{"compound": "BaAl₂ZrO₆", "space_group": "R32, rhombohedral", "method": "PBE0-1/3", "theoretical direct band gap [eV]": 6.134}
{"compound": "brownmillerite Sr2In2O5", "space_group": "Ima2", "method": "DFT-r2SCAN", "theoretical direct band gap [eV]": 1.451}
{"compound": "C₆H₈N₂O₂", "space_group": "P2₁/c, monoclinic", "system": "at 2 GPa", "method": "HSE06+D3", "theoretical direct band gap [eV]": 3.255}
{"compound": "Ga₄Al₃P₆As", "space_group": "R3m, rhombohedral", "method": "DFT-HSE06", "theoretical direct band gap [eV]": 2.511}
{"compound": "ordered Hf₀.₇₅Zr₀.₂₅O₂", "space_group": "I4̄2m, tetragonal", "system": "-2% biaxial strain in the (001) plane", "method": "HSE06@PBE", "theoretical direct band gap [eV]": 6.482}
{"compound": "Al₂CS", "space_group": "I4̄2d, tetragonal", "method": "DFT-HSE06", "theoretical direct band gap [eV]": 2.530, "hole conductivity effective mass (directional harmonic mean) [m0]": 0.496}
{"compound": "Mg2TiO4", "space_group": "Imma", "system": "-0.8% biaxial strain in the (010) plane", "method": "DFT-HSE06", "theoretical direct band gap [eV]": 5.176, "E_strained − E_unstrained [meV/atom]": 1.451, "mean in-plane stress (negative in compression) [GPa]": -2.427}
{"compound": "PbHg₂S₃", "space_group": "P3m1, trigonal", "method": "DFT-r2SCAN", "theoretical direct band gap [eV]": 0.754}
{"compound": "Ba2GeSe4", "space_group": "P21/m", "system": "+3% biaxial strain in the (100) plane, other dimensions held", "method": "DFT-HSE06", "theoretical direct band gap [eV]": 2.523}
{"compound": "Ga₄N₃P", "space_group": "Cm, monoclinic", "method": "DFT-HSE06", "theoretical direct band gap [eV]": 0.515}
{"compound": "Hf₂SnS₅Se", "space_group": "P3m1, trigonal", "method": "r²SCAN+D3(BJ)", "theoretical direct band gap [eV]": 1.743}
{"compound": "VOBr₃", "space_group": "Aem2, orthorhombic", "method": "DD-RSH-CAM", "theoretical direct band gap [eV]": 4.613}